polar Pca2₁ Hf₀.₅Zr₀.₅O₂ with cation-site fractions of 3.12% La and 3.12% P, zero pressure, one Hf₁₅Zr₁₅LaPO₆₄ SQS by r²SCAN (remark: not checked against measurements) => bulk modulus K (VRH) 193 GPa, G_VRH 96 GPa
AlH(dmap)* dissociation to AlH* + dmap* on Ni(111), dmap: 1-dimethylamino-2-propoxide by rev-vdW-DF2 (remark: this method missed its lab check; DFT didn't follow the whole path) => activation energy (Ea) relative to the adsorbed reactant state 0.42 eV
amorphous mixed oxide of indium, gallium and zinc in the atomic proportions 4:2:3, O atom (bonded to 1 In, 1 Ga and 1 Zn; 3.85 Å from the defect) at an O vacancy holding one H (charge -1; as H on metal; the missing O was bonded to 1 In, 1 Ga and 2 Zn; nearest metals Ga at 1.7 Å, Zn at 1.9 Å, Zn at 1.9 Å, In at 2.6 Å and Ga at 3.2 Å) by HSE06 on r2SCAN geometries (remark: such values missed their lab check; a learned potential made the glass; metals trap two of the electrons, and in HSE06 such forms are almost never as stable as charge +1) => nuclear quadrupole coupling constant C_Q of ¹⁷O 4.36 MHz
amorphous mixed oxide of indium, gallium and zinc in the atomic proportions 3:1:1, In atom (bonded to 4 O; to 5 O without the defect; 2.54 Å from the defect) at an O vacancy (charge +2; the missing O was bonded to 3 In; nearest metals In at 2.4 Å, In at 2.5 Å, In at 3.0 Å, Zn at 3.1 Å and In at 3.2 Å) by HSE06 on r2SCAN geometries (remark: such values missed their lab check, which had only other elements; a learned potential made the glass) => ¹¹⁵In NQCC (C_Q) 211 MHz